Formula & Case & Method & Remark & Binding energy (positive if bound) relative to 2 separate atoms of interstitial F 5.2 Å into the amorphous Al2O3 (Fermi level at the VBM of GaN) [eV] \\
\hline
V_O + 2F defect close to the Al2O3/GaN(0001) interface & 1.1 Å into the amorphous Al2O3 from interface 2, the N face, (000-1), of GaN against Al2O3 & HSE06 hybrid DFT & one site in one model; a nearby site is lower; a lower state of another sort isn't counted; a lower structure may be missing; not checked against measurements & 3.60 \\